Computed values

La3Ni2 (space group C2/m) by r²SCAN → mean Bader basin volume (La) 28.3 Å³, mean Bader basin volume (Ni) 22.7 Å³
Sc6Ni5Pt (space group #65) by r²SCAN → mean Bader basin volume (Sc) 10.7 Å³, mean Bader basin volume (Ni) 20.2 Å³, mean Bader basin volume (Pt) 26.5 Å³
Be2MnCl6 (space group #15) by r2SCAN+U → mean Bader basin volume (Be) 1.8 Å³, mean Bader basin volume (Mn) 13.8 Å³, mean Bader basin volume (Cl) 32.0 Å³
double perovskite LiBa2OsO6 by r²SCAN → mean Bader basin volume (Li) 3.1 Å³, mean Bader basin volume (Ba) 21.4 Å³, mean Bader basin volume (Os) 9.1 Å³, mean Bader basin volume (O) 13.0 Å³
ternary skutterudite Co2Ge3Te3 by r²SCAN → mean Bader basin volume (Co) 12.8 Å³, mean Bader basin volume (Ge) 18.9 Å³, mean Bader basin volume (Te) 27.6 Å³
FrNO2 (space group #152) by r²SCAN → mean Bader basin volume (Fr) 40.3 Å³, mean Bader basin volume (N) 12.4 Å³, mean Bader basin volume (O) 16.5 Å³
Cs2TiSb2 (space group #72) by r2SCAN+rVV10 → mean Bader basin volume (Cs) 43.8 Å³, mean Bader basin volume (Ti) 13.7 Å³, mean Bader basin volume (Sb) 57.9 Å³
HfTa2Si (space group #63) by r²SCAN → mean Bader basin volume (Hf) 15.1 Å³, mean Bader basin volume (Ta) 18.8 Å³, mean Bader basin volume (Si) 18.8 Å³
Pd2Pt4Bi (space group #12) by r²SCAN → mean Bader basin volume (Pd) 15.2 Å³, mean Bader basin volume (Pt) 16.8 Å³, mean Bader basin volume (Bi) 17.4 Å³
C6H8BrN3O2 (space group #14) by r2SCAN+rVV10 → mean Bader basin volume (C) 8.3 Å³, mean Bader basin volume (H) 5.7 Å³, mean Bader basin volume (O) 16.0 Å³, mean Bader basin volume (N) 11.5 Å³, mean Bader basin volume (Br) 34.0 Å³
Sc2Co3Ni (space group #166) by r²SCAN → mean Bader basin volume (Sc) 10.7 Å³, mean Bader basin volume (Co) 15.0 Å³, mean Bader basin volume (Ni) 15.6 Å³
PtAu5 (space group #65) by r²SCAN → mean Bader basin volume (Pt) 17.3 Å³, mean Bader basin volume (Au) 17.1 Å³
La8PtIn2 (space group C2/m) by r²SCAN → mean Bader basin volume (La) 29.7 Å³, mean Bader basin volume (Pt) 35.1 Å³, mean Bader basin volume (In) 39.8 Å³
V2MoRu (space group #225) by r²SCAN → mean Bader basin volume (V) 9.8 Å³, mean Bader basin volume (Mo) 16.6 Å³, mean Bader basin volume (Ru) 18.8 Å³
Nb6AuIn (space group #200) by r²SCAN → mean Bader basin volume (Nb) 17.0 Å³, mean Bader basin volume (Au) 22.7 Å³, mean Bader basin volume (In) 20.5 Å³
EuMgNiH4 (space group #198) by r²SCAN → mean Bader basin volume (Eu) 20.3 Å³, mean Bader basin volume (Mg) 6.0 Å³, mean Bader basin volume (Ni) 17.0 Å³, mean Bader basin volume (H) 8.7 Å³
KCa2(HPO4)(H2PO4)3·2H2O (space group #1) by r²SCAN → mean Bader basin volume (K) 20.8 Å³, mean Bader basin volume (Ca) 11.7 Å³, mean Bader basin volume (H) 1.5 Å³, mean Bader basin volume (P) 2.9 Å³, mean Bader basin volume (O) 16.9 Å³
Mg2NbIr2 (space group #65) by r²SCAN → mean Bader basin volume (Mg) 10.1 Å³, mean Bader basin volume (Nb) 11.9 Å³, mean Bader basin volume (Ir) 28.0 Å³
ScMgHfZr3 (space group P21/m) by r²SCAN → mean Bader basin volume (Sc) 16.8 Å³, mean Bader basin volume (Mg) 10.5 Å³, mean Bader basin volume (Hf) 33.9 Å³, mean Bader basin volume (Zr) 26.7 Å³
La3Mg3AuTl2 (space group #189) by r²SCAN → mean Bader basin volume (La) 26.0 Å³, mean Bader basin volume (Mg) 10.6 Å³, mean Bader basin volume (Au) 49.2 Å³, mean Bader basin volume (Tl) 44.8 Å³
CrPd5 (space group P-62m) by r²SCAN → mean Bader basin volume (Cr) 10.8 Å³, mean Bader basin volume (Pd) 15.7 Å³
MgTaZn2 (space group #123) by r²SCAN → mean Bader basin volume (Mg) 6.0 Å³, mean Bader basin volume (Ta) 17.2 Å³, mean Bader basin volume (Zn) 20.6 Å³
Mg2Pd5In (space group #55) by r²SCAN → mean Bader basin volume (Mg) 5.5 Å³, mean Bader basin volume (Pd) 19.8 Å³, mean Bader basin volume (In) 16.2 Å³
C9H11FN2O3 (space group #2) by r2SCAN+rVV10 → mean Bader basin volume (C) 7.4 Å³, mean Bader basin volume (H) 5.9 Å³, mean Bader basin volume (O) 16.6 Å³, mean Bader basin volume (N) 12.4 Å³, mean Bader basin volume (F) 16.3 Å³
C8H22I6N2Pb (space group #14) by r2SCAN+rVV10 → mean Bader basin volume (N) 13.2 Å³, mean Bader basin volume (H) 5.8 Å³, mean Bader basin volume (Pb) 26.5 Å³, mean Bader basin volume (C) 8.7 Å³, mean Bader basin volume (I) 51.3 Å³
Mn6Si2B (space group #189) by r²SCAN → mean Bader basin volume (Mn) 11.1 Å³, mean Bader basin volume (Si) 15.2 Å³, mean Bader basin volume (B) 10.4 Å³
Sr2Au3ZnGe4 (space group #115) by r²SCAN → mean Bader basin volume (Sr) 18.7 Å³, mean Bader basin volume (Au) 25.7 Å³, mean Bader basin volume (Zn) 16.4 Å³, mean Bader basin volume (Ge) 20.1 Å³
AgBi3 (space group Imm2) by r2SCAN+rVV10 → mean Bader basin volume (Ag) 21.1 Å³, mean Bader basin volume (Bi) 31.3 Å³
La3AgZn8 (space group #160) by r²SCAN → mean Bader basin volume (La) 22.7 Å³, mean Bader basin volume (Ag) 22.8 Å³, mean Bader basin volume (Zn) 18.4 Å³
MgAl3 (space group Pm-3m) by r²SCAN → mean Bader basin volume (Mg) 5.9 Å³, mean Bader basin volume (Al) 21.1 Å³
K2ZnH4 (space group Pnma) by r²SCAN → mean Bader basin volume (K) 21.8 Å³, mean Bader basin volume (Zn) 16.8 Å³, mean Bader basin volume (H) 13.3 Å³
PdPtZn (space group #63) by r²SCAN → mean Bader basin volume (Pd) 15.1 Å³, mean Bader basin volume (Pt) 17.8 Å³, mean Bader basin volume (Zn) 10.2 Å³